At the RPBE on rescaled r2SCAN geometries level, B bound to the V vacancy in cubic vanadium(IV) carbide (VC) [Fm$\bar{3}$m] (B in a 4C shell, host C pushed off the lattice, vacancy formation included, source B$_{2}$H$_{6}$, product H$_{2}$, removed V as the pure element) (remark: not checked against measurements; run without spin, though r2SCAN would give the crystal moments) shows a solution energy (without zero-point energy) of 3.21 eV and a solution energy (with zero-point energy from r2SCAN) of 2.90 eV.
At the DD-PBE0 on r2SCAN geometries level, an excess Co atom in non-crystalline Y$_{2}$O$_{3}$ (total cell charge 0, mean over cells of the lowest-energy site) (remark: not checked against measurements; a learned potential made the glass; the glass settled further in some cells) shows a solution energy (against a free Co atom) of -1.86 eV.
According to optB86b-vdW on r2SCAN geometries, a substitutional Nb impurity at the Ti site in tetragonal dititanium nitride (Ti$_{2}$N) [P4$_{2}$/mnm] (remark: not checked against measurements) has a solution energy (against bulk Nb and bulk Ti) of 0.68 eV.
According to PBEsol on rescaled r2SCAN geometries, the V_Si–Ar complex in orthorhombic zirconium disilicide (ZrSi$_{2}$) [Cmcm] (lowest inequivalent Si site, Ar nearest neighbours: 12 Si, 4 Zr, including creation of the vacancy, Ar from Ar(g), removed Si relative to pure Si) (remark: not checked against measurements) has a solution energy (without zero-point energy) of 5.59 eV and a solution energy (with zero-point energy from r2SCAN) of 5.62 eV.